Computed values

| Compound | Space group | Functional | Remark | Formation energy [eV per atom] | observed |
|---|---|---|---|---|---|
| GeO2 | Fm-3m | rSCAN | doubtful: it includes the strain energy of another functional's geometry | -1.07 | GeO2 (phase not stated): formation enthalpy -580 kJ/mol, or -2.004 eV/atom (298 K) |
| K2PbI4 | Imma | BEEF-vdW | - | -1.26 | - |
| Hf4AuCdC2 | P-6m2 | MACE-MPA-0 (machine-learned potential) | - | -0.69 | - |
| GaAl6BN8 | P3m1 | rev-vdW-DF2 | doubtful: it includes the strain energy of another functional's geometry | -1.30 | - |